germanium(IV) nitride (Ge₃N₄) (I-43d), Nᵢ⁰ center, supercell of 28 atoms / DFT-PBEsol / cell spin magnetic moment 1 μB / largest on-site spin moment 0.202 μB
α-cristobalite silicon dioxide, B_Si center, x_B = 25% / DFT-PBEsol / cell spin magnetic moment 1 μB / largest on-site spin moment 0.192 μB
GeC₃ (P-4m2), v_C⁰ center (next to 2 C), supercell of 32 atoms / DFT (r2SCAN) (remark: doubtful) / cell spin magnetic moment 1.914 μB
Hf₂N₂ClBr (R3m), v_Br⁰ center, supercell of 24 atoms / vdW-DF-C09 (remark: doubtful) / cell spin magnetic moment 0.250 μB / largest on-site spin moment 0.061 μB
Ga₃Al₃P₅As (P1), v_Al⁰ center (next to 1 As and 3 P), supercell of 24 atoms / MS2 (remark: doubtful: the moment doesn't fit the electron count, so bands are partly filled on this k-mesh) / cell spin magnetic moment 1.112 μB / largest on-site spin moment 0.190 μB
bismuth triselenide (Bi₂Se₃) (Pnma), Cr_Bi center (site 1 of 2), x_Cr = 6.25% / r2SCAN+rVV10 / cell spin magnetic moment 3 μB / largest on-site spin moment 3.148 μB
Al₂PAs (R3m), v_Al⁰ center (next to 1 As and 3 P), supercell of 28 atoms / DFT (r2SCAN) / cell spin magnetic moment 3.001 μB / largest on-site spin moment 0.302 μB
hexagonal lanthanum(III) oxide (P-3m1), v_La⁰ center, supercell of 30 atoms / DFT (r2SCAN) / cell spin magnetic moment 3 μB / largest on-site spin moment 0.411 μB
orthorhombic magnesium germanium nitride (Pna2₁), C_N center (site 2 of 2), x_C = 12.5% / DFT (LDA) / cell spin magnetic moment 1 μB / largest on-site spin moment 0.336 μB
SrAuAs (Cmcm), Si_As center, ε_biaxial = +3%, strain plane (10-10) in the ordered-cell basis, doping level 1/8 / DFT-PBE (remark: doubtful) / cell spin magnetic moment 0.093 μB / largest on-site spin moment 0.007 μB
Sc₃InGa₂N₆ (P3m1), v_Ga⁰ center (site 1 of 2), supercell of 48 atoms / r2SCAN+rVV10 (remark: doubtful: the cell isn't fully relaxed) / cell spin magnetic moment 2.375 μB / largest on-site spin moment 0.468 μB
zinc-blende GaP (F-43m), neutral Ga vacancy, 32-atom cell / DFT (r2SCAN) (remark: doubtful: the moment doesn't fit the electron count, so bands are partly filled on this k-mesh) / cell spin magnetic moment 1.889 μB / largest on-site spin moment 0.159 μB
Sr₂SnS₄ (Ama2), Cl_S center (5-fold site), x_Cl = 6.25% / DFT (LDA) / cell spin magnetic moment 0.978 μB / largest on-site spin moment 0.303 μB
manganese phosphorus trisulfide (MnPS₃) (C2/m), v_Mn⁰ center, supercell of 30 atoms / DFT (r2SCAN) / cell spin magnetic moment 3 μB / largest on-site spin moment 4.364 μB
alpha-titanium tribromide, Mn_Ti center, x_Mn = 12.5% / rev-vdW-DF2 / cell spin magnetic moment 11 μB / largest on-site spin moment 4.287 μB
chalcopyrite ZnGeP2 (I-42d), neutral Zn vacancy, 40-atom cell / BLYP (remark: doubtful) / cell spin magnetic moment 0.201 μB / largest on-site spin moment 0.029 μB